DFT results

According to MACE-MPA-0 (machine-learned potential), Ca4Pt3Ag intermetallic [R-3m] has a lowest optical phonon at the zone centre (negative if imaginary) of 48.30 cm⁻¹.

At the r²SCAN+D3(BJ) level, the (010) facet of La2Cu2O5 (lanthanum copper oxide) [Pbam] (5.2 Å thin film) shows a surface energy of 0.97 J/m².

At the r2SCAN meta-GGA level, Pb substituting for Ge in Cu2GeS3 [Imm2] (1 in 5) shows a substitution energy of 0.57 eV.

At the r2SCAN meta-GGA level, a neutral Sn vacancy (4-fold site) in Sn2Ge3SiN8 [R3m] (28-atom cell, from the pure elements) shows a formation energy of 7.72 eV.

According to PET-OMat-S (machine-learned potential), Co7Cu3 intermetallic [P3m1] has a shear modulus (Hill average) of 74.81 GPa, a Young's modulus (Hill average) of 195.4 GPa, an elastic constant C11 of 287.1 GPa, an elastic constant C12 of 132.8 GPa, an elastic constant C13 of 90.86 GPa and an elastic constant C33 of 308.9 GPa.

At the DFT (PBEsol) level, the (11-20) facet of MgBeZn2Te4 (magnesium beryllium zinc telluride) [P3m1] (4.2 Å thin film) shows an ionization energy of 5.83 eV.

According to r2SCAN meta-GGA, a neutral Ti vacancy in MgTiCu4 intermetallic [F-43m] (24-atom supercell) has a mean outward shift of the defect site's first shell of neighbours of 0.009 Å and a largest shift of a host atom of 0.234 Å.

According to PBEsol+DMFT, a neutral Cr vacancy in Ta5Cr [Cmmm] (24-atom cell) has a largest lasting moment of a d shell in the paramagnet of 0.395 μB and a largest instantaneous moment of a d shell of 1.980 μB.

At the r2SCAN meta-GGA level, a Sn atom occupying a Ti lattice site in Ti2C (dititanium carbide) [I4_1/amd] (1 of 16 replaced) shows a substitution energy of 2.58 eV.

At the r²SCAN+rVV10 level, a neutral P-on-Ga antisite in GaPO2S2 [P1] (36-atom cell, from the pure elements) shows a formation energy of 3.07 eV.

At the HSE06 hybrid DFT level, a Sb atom occupying a Se lattice site (site 3 of 4) in Ta3RuSe8 (tantalum ruthenium selenide) [Cm] (1 of 16 replaced) (remark: doubtful: it includes the strain energy of another functional's geometry) shows a substitution energy of 2.11 eV.

At the DFT (PBEsol) level, a Cu atom occupying a Fe lattice site (site 3 of 3) in Mn3Fe5 intermetallic [R-3m] (Cu doping level: 20%) (remark: doubtful) shows a change in volume per atom of 3.096 %.

According to r2SCAN meta-GGA, an In atom occupying a Bi lattice site in Laves phase RbBi2 (1 of 16 replaced) has a lattice constant a of 9.604 Å and a mean distance from the doped site to its 6 nearest neighbours of 3.376 Å.

At the r2SCAN meta-GGA level, SrAsH [P2_1/m] shows a formation energy of -0.88 eV per atom.

At the r2SCAN meta-GGA level, Hf6C3O2 [C2/m] shows an elastic Debye temperature of 435.6 K.

According to DFT-LDA, Hf substituting for Ta in TaNbW2 [P4/mmm] (1 in 8) has a density of states within about 0.4 eV of the Fermi level of 0.776 states/eV per atom.